amorphous InGaZnO4 (cooled at 3 K/ps), In atom (with a share of the trapped electrons; neighbours O at 2.10, 2.10, 2.14, 2.29 and 2.32 Å; nearest metal Ga at 2.99 Å; 2.0 Å from the defect) at an O vacancy (charge 0; the missing O was bonded to 3 In and 1 Zn; nearest metals In at 1.4 Å, In at 2.0 Å, In at 2.7 Å, Zn at 2.7 Å and Ga at 3.1 Å) | LAK ΔSCF on r²SCAN geometries (remark: not checked against measurements; a learned potential made the glass; it may ionize in a larger cell) | EB(In 3d) − ⟨EB(In 3d, defect-free film)⟩ -0.79 eV